DFT results

According to r2SCAN meta-GGA, Hf₄IrAg (space group #123) has a bulk modulus of 142 GPa.
According to r2SCAN meta-GGA, CuCdAlS₃ (space group #8) has a bulk modulus of 76 GPa.
At the r2SCAN meta-GGA level, Zr3SiO (space group Cmcm) shows a bulk modulus of 162 GPa.
At the DFT (PBEsol) level, La₂Rh₆B (space group #225) shows a bulk modulus of 176 GPa.
According to r2SCAN+rVV10, Ag₂SnF₇ (space group #15) has a bulk modulus of 58 GPa.
At the r2SCAN meta-GGA level, lead metaantimonate (PbSb₂O₆) (space group #162) shows a bulk modulus of 106 GPa.
According to r2SCAN+D4, SbSiTe₃ (space group #148) has a bulk modulus of 23 GPa.
At the r2SCAN meta-GGA level, La3Ag4Sn4 (space group Immm) (no spin) shows a bulk modulus of 72 GPa.